Computed values

* Hf₃PtCu₂Zn₃ in No. 189: GGA-PBEsol E_form -0.39 eV/atom
* AgAlGeS₄ in No. 5: PET-MAD-S 1.6 (machine-learned potential) transverse sound velocity vt of the polycrystalline aggregate 2.236 km s⁻¹, elastic-constant Debye temperature TD 262.7 K
* Pb₆Se₅Te in No. 164: r²SCAN (remark: doubtful) directionally averaged hole effective mass (harmonic mean) 0.141 m_0
* CrMnRh₄Al₂ in No. 123: WC computed bandgap energy 0.00 eV
* HgSnAs in No. 5: GGA-PBEsol E_form 0.08 eV/atom
* Sr2Ca2Sb2S in I4/mmm, +6.75% shear strain between [001] and [110]: HSE mean nearest-neighbour (NN) spacing 2.925 Å, minimum first-shell distance around Ca 2.596 Å, d_max from Ca to its first coordination shell 2.596 Å
* chalcopyrite AgInS2 in I-42d, -1% uniaxial strain along [110]: HSE computed minimum vertical band gap 1.555 eV, directionally averaged hole effective mass (harmonic mean) 0.438 m_0; vs experimental value: unstrained AgInS2 (tetragonal chalcopyrite, I-42d): band gap = 1.87 eV
* MgTaPt6 in P4/mmm: EAM (force field) (remark: without LO-TO splitting) highest phonon wavenumber at q = 0 (without LO–TO splitting) 352 1/cm